Computed values

## Ba<sub>3</sub>TiCo<sub>11</sub>As<sub>36</sub> (space group P-3, #147)
r2SCAN meta-GGA results
bulk modulus B: 106 GPa

## AlGe2VO8 (space group Cmmm)
r²SCAN+rVV10 results
volume per atom: 9.2 Å^3/atom

## Ag<sub>12</sub>Mo<sub>4</sub>O<sub>17</sub> (space group R-3m, #166)
r²SCAN+U results
volume per atom: 14.9 Å^3/atom

## MnAsO<sub>4</sub> (space group P2<sub>1</sub>/c, #14)
r2SCAN meta-GGA results
bulk modulus B: 73 GPa

## K<sub>3</sub>NiS<sub>2</sub> (space group R-3c, #167)
r²SCANh results
calculated lowest direct bandgap: 2.38 eV
D<sub>calc</sub>: 2.18 g cm⁻³
energy above the lowest-energy combination of other phases: 35 meV atom⁻¹

## NaGaSi<sub>2</sub>O<sub>6</sub> (space group Pbcn, #60)
r2SCAN meta-GGA results
net magnetic moment μ: 0.00 μB/atom

## Sc<sub>2</sub>Zr<sub>2</sub>GeSi<sub>2</sub>Se (space group Pmmn, #59)
r2SCAN meta-GGA results
elastic shear modulus: 59 GPa
elastic modulus: 149 GPa

## TaPd (space group P4/nmm, #129)
r2SCAN meta-GGA results
D<sub>calc</sub>: 14.56 g cm⁻³
energy above the lowest-energy combination of other phases: -10 meV atom⁻¹
atomisation energy per atom: 6.40 eV/atom
DOS at the Fermi level: 0.48 per eV per atom

## Sr<sub>2</sub>Si<sub>3</sub>O<sub>8</sub> (space group P2<sub>1</sub>/c, #14)
r2SCAN meta-GGA results
high-frequency dielectric constant ε<sub>∞</sub> (r2SCAN): 2.60

## CsTlTi<sub>2</sub>O<sub>5</sub> (space group Cm, #8)
HSE06 hybrid DFT results
calculated lowest direct bandgap: 4.26 eV
calculated E<sub>g</sub> (with SOC): 4.02 eV
D<sub>calc</sub>: 5.33 g cm⁻³
energy above the lowest-energy combination of other phases: 26 meV atom⁻¹

## CoSn (space group P6/mmm)
r2SCAN meta-GGA results
largest atom-resolved magnetic moment: 1.13 μ_B
saturation magnetization: 0.00 T
absolute DOS spin polarization at E<sub>F</sub>: 0.00 %
min(E<sub>non</sub>-FM) − E<sub>FM</sub>: -32 meV per magnetic atom

## NaPtAsS2 (space group P21)
HSE06 hybrid DFT results
calculated lowest direct bandgap: 2.73 eV

## Cs<sub>4</sub>CdAs<sub>14</sub> (space group C2, #5)
r²SCAN+rVV10 results
D<sub>calc</sub>: 4.12 g cm⁻³
atomisation energy per atom: 2.81 eV/atom

## Sc9Sb3N8 (space group P-3m1)
DFT (PBEsol) results
D<sub>calc</sub>: 5.22 g cm⁻³
energy above the lowest-energy combination of other phases: 30 meV atom⁻¹
DOS at the Fermi level: 0.18 per eV per atom

## (10-12)-oriented AlTaN<sub>2</sub> surface (space group P6<sub>3</sub>/mmc, #194)
r2SCAN meta-GGA results
work function φ: 4.36 eV

## Sr21Gd2O24 (space group P2/m)
r2SCAN meta-GGA results
bulk modulus B: 93 GPa

## (210)-oriented ZnTe surface, slab: large
the study of adsorption in HSE06+D4 (starting from r²SCAN+rVV10's structures) results
CO adsorption energy (HSE06+D4): -0.43 eV

## Na<sub>3</sub>Ca<sub>2</sub>Th<sub>3</sub>F<sub>18</sub> (space group I-43m, #217)
r²SCAN+rVV10 results
enthalpy of formation: -4.05 eV/atom

## (11-1)-oriented Se<sub>2</sub>S surface (space group C2, #5)
r²SCAN+rVV10 results
remark: may be polar
surface energy γ: 0.58 J m⁻²

## (210)-oriented Pd<sub>3</sub>Cu<sub>21</sub>Ag<sub>2</sub>Au<sub>10</sub> surface (space group Pmmm, #47)
r2SCAN meta-GGA results
surface energy γ: 1.48 J m⁻²

## Be<sub>2</sub>Si<sub>2</sub>C<sub>3</sub> (space group P4<sub>2</sub>/nmc, #137)
r2SCAN meta-GGA results
enthalpy of formation: -0.16 eV/atom

## GdCuHg<sub>22</sub>Cd<sub>8</sub>S<sub>32</sub> (space group P-42m, #111)
r²SCAN+rVV10 results
remark: the magnetic order is undecided
largest atom-resolved magnetic moment: 6.97 μ_B
saturation magnetization: 0.05 T
min(E<sub>non</sub>-FM) − E<sub>FM</sub>: 0.0 meV per magnetic atom

## Na2Tl4Sr9O12 (space group C2/m)
r²SCAN+rVV10 results
D<sub>calc</sub>: 6.21 g cm⁻³
atomisation energy per atom: 4.70 eV/atom

## (10-10)-oriented ScS surface (space group P6<sub>3</sub>/mmc, #194)
r2SCAN meta-GGA results
r2SCAN-calculated hydrogen adsorption energy ΔE_H: -1.08 eV
adsorption energy of NH<sub>2</sub> calculated with the r²SCAN functional: -2.05 eV
r2SCAN adsorption energy of H relative to that of NH<sub>2</sub>: 0.97 eV